Simulation summary

[HISS] oxygen vacancy (V_O) close to the interface between amorphous HfO2 and amorphous SiO2, 2.7 Å into the amorphous HfO2 from interface 1, total charge 0, reaction: the O vacancy + H2 → 2 H on its cations (remark: one path at one site in one model; an end point may not be fully relaxed; not checked against measurements): formation energy of the initial state from the neutral site and gas-phase H2 = 1.57 eV
[RPBE] oxygen vacancy (V_O) close to the interface between amorphous HfO2 and amorphous Al2O3, 1.9 Å into the amorphous Al2O3 from interface 1, total charge 0, reaction: the O vacancy + H2 → 2 H on its cations (remark: one path at one site in one model; not checked against measurements): formation energy of the initial state from the neutral site and gas-phase H2 = 0.32 eV, E_TS − E(site⁰) − E(H2, gas) = 1.14 eV, ΔE_FS vs. neutral site + H2(g) = -0.72 eV
[HISS] oxygen vacancy (V_O) close to the interface between amorphous HfO2 and amorphous InGa3Zn2O8, 2.6 Å into the amorphous InGa3Zn2O8 from interface 2, total charge 0, reaction: the O vacancy + H2 → 2 H on its cations (remark: one path at one site in one model; the H2 is bound to the site; not checked against measurements): formation energy of the initial state from the neutral site and gas-phase H2 = 1.01 eV, E_TS − E(site⁰) − E(H2, gas) = 1.46 eV, ΔE_FS vs. neutral site + H2(g) = 0.11 eV
[r2SCAN+rVV10] ordinary In–O bond in the vicinity of the interface of amorphous Al2O3 on amorphous In3GaZn2O8, 3.3 Å into the amorphous In3GaZn2O8 from interface 2, total charge 0, reaction: In-O + H2 → In-H + H-O (remark: one path at one site in one model; the bonds that change differ from those named; an end point may not be fully relaxed; not checked against measurements): formation energy of the initial state from the neutral site and gas-phase H2 = 0.36 eV
[HISS] O vacancy near the interface of SiO2 on Si-strained Si0.75Ge0.25(001), 2.0 Å into the amorphous SiO2 from interface 1, total charge 0, reaction: Si-Si + H2 → Si-H + H-Si (remark: one path at one site in one model; may include a change elsewhere in the stack; the reactants have a lower arrangement; not checked against measurements): formation energy of the initial state from the neutral site and gas-phase H2 = 0.23 eV
[HSE06] regular Ge-Ge bond near the Ge(001)/GeO2 interface (nitrided GeO2), 1.1 Å into the Ge from interface 2, total charge 0, reaction: Ge-Ge + H2 → Ge-H + H-Ge (remark: one path at one site in one model; not checked against measurements): formation energy of the initial state from the neutral site and gas-phase H2 = 0.32 eV, E_TS − E(site⁰) − E(H2, gas) = 2.98 eV, ΔE_FS vs. neutral site + H2(g) = 1.15 eV
[RPBE] oxygen vacancy (V_O) close to the interface between amorphous SiO2 and amorphous InGaZnO4, 5.5 Å into the amorphous SiO2 from interface 1, total charge 0, reaction: Si-Si + H2 → Si-H + H-Si (remark: one path at one site in one model; may include a change elsewhere in the stack; not checked against measurements): formation energy of the initial state from the neutral site and gas-phase H2 = 0.14 eV, E_TS − E(site⁰) − E(H2, gas) = 2.56 eV, ΔE_FS vs. neutral site + H2(g) = 0.35 eV
[HSE06] O vacancy near the interface of La-doped HfO2/SiO2 on Si(001), 0.2 Å into the amorphous HfO2 from interface 2, the first interface of SiO2 with HfO2, total charge 0, reaction: the O vacancy + H2 → 2 H on its cations (remark: one path at one site in one model; the bonds that change differ from those named; not checked against measurements): formation energy of the initial state from the neutral site and gas-phase H2 = 0.69 eV, E_TS − E(site⁰) − E(H2, gas) = 0.98 eV, ΔE_FS vs. neutral site + H2(g) = 0.31 eV
[HISS] oxygen vacancy (V_O) close to the interface between amorphous La2O3 and amorphous SiO2, 0.5 Å into the amorphous La2O3 from interface 1, total charge 0, reaction: the O vacancy + H2 → 2 H on its cations (remark: one path at one site in one model; not checked against measurements): formation energy of the initial state from the neutral site and gas-phase H2 = 0.42 eV, E_TS − E(site⁰) − E(H2, gas) = 0.68 eV, ΔE_FS vs. neutral site + H2(g) = -0.57 eV
[r2SCAN+rVV10] regular Si-N bond near the interface of Si3N4 on Si(001), 0.5 Å into the Si from interface 1, total charge 0, reaction: Si-N + H2 → Si-H + H-N (remark: one path at one site in one model; not checked against measurements): formation energy of the initial state from the neutral site and gas-phase H2 = 0.07 eV, E_TS − E(site⁰) − E(H2, gas) = 1.56 eV, ΔE_FS vs. neutral site + H2(g) = 0.07 eV
[HSE06] oxygen vacancy (V_O) close to the interface between amorphous HfO2 and amorphous In3GaZn2O8, 2.8 Å into the amorphous In3GaZn2O8 from interface 2, total charge 0, reaction: the O vacancy + H2 → 2 H on its cations (remark: one path at one site in one model; not checked against measurements): formation energy of the initial state from the neutral site and gas-phase H2 = 0.72 eV, E_TS − E(site⁰) − E(H2, gas) = 1.40 eV, ΔE_FS vs. neutral site + H2(g) = 0.26 eV
[HSE06] oxygen vacancy (V_O) close to the interface between amorphous HfO2 and amorphous InGaZnO4, 1.5 Å into the amorphous HfO2 from interface 2, total charge 0, reaction: the O vacancy + H2 → 2 H on its cations (remark: one path at one site in one model; the reactants have a lower arrangement; not checked against measurements): formation energy of the initial state from the neutral site and gas-phase H2 = 0.80 eV
[r2SCAN+rVV10] O vacancy near the interface of SiO2 on the (0001) and (000-1) faces of 4H-SiC, 5.2 Å into the amorphous SiO2 from interface 1, the Si face, (0001), of 4H-SiC against SiO2, total charge 0, reaction: Si-Si + H2 → Si-H + H-Si (remark: one path at one site in one model; not checked against measurements): formation energy of the initial state from the neutral site and gas-phase H2 = -0.03 eV, E_TS − E(site⁰) − E(H2, gas) = 1.98 eV, ΔE_FS vs. neutral site + H2(g) = -1.27 eV
[HSE06] regular Ga-O bond near the interface of Al2O3 on GaN(0001), 0.1 Å into the amorphous Al2O3 from interface 1, the Ga face, (0001), of GaN against Al2O3, total charge 0, reaction: Ga-O + H2 → Ga-H + H-O (remark: one path at one site in one model; not checked against measurements): formation energy of the initial state from the neutral site and gas-phase H2 = 0.93 eV, E_TS − E(site⁰) − E(H2, gas) = 1.76 eV, ΔE_FS vs. neutral site + H2(g) = 1.41 eV
[r2SCAN+rVV10] oxygen vacancy near the interface of a HfO2/SiO2 bilayer on (001)-oriented Si0.5Ge0.5 strained to the lattice parameter of Si, 0.3 Å into the Si0.5Ge0.5 from interface 1, the upper (001) face of Si0.5Ge0.5 against SiO2, total charge 0, reaction: Si-Si + H2 → Si-H + H-Si (remark: one path at one site in one model; not checked against measurements): formation energy of the initial state from the neutral site and gas-phase H2 = -0.35 eV, E_TS − E(site⁰) − E(H2, gas) = 2.02 eV, ΔE_FS vs. neutral site + H2(g) = 0.54 eV
[RPBE] ordinary In–O bond in the vicinity of the interface of amorphous HfO2 on amorphous InGaZn4O7, 0.7 Å into the amorphous InGaZn4O7 from interface 2, total charge 0, reaction: In-O + H2 → In-H + H-O (remark: one path at one site in one model; not checked against measurements): formation energy of the initial state from the neutral site and gas-phase H2 = 0.57 eV, E_TS − E(site⁰) − E(H2, gas) = 1.99 eV, ΔE_FS vs. neutral site + H2(g) = 0.88 eV